Simulation summary

Compound & System & Theory & Remark & -1/-2 trap level above the In$_{0.5}$Ga$_{0.5}$As valence band edge [eV] \\
\hline
Ga dangling bond (backed by two As and one O) with Si in place of the Ga near the interface of Al2O3 on cation-terminated In0.5Ga0.5As(001) & 0.4 Å below interface 1 on the In$_{0.5}$Ga$_{0.5}$As side, top Al$_{2}$O$_{3}$/cation-terminated In$_{0.5}$Ga$_{0.5}$As(001) interface & TASK & one site in one model; a metastable level in HSE06; a nearby site is lower; a lower state of another sort isn't counted; the same calculation in HSE06 missed its lab check & 0.63 \\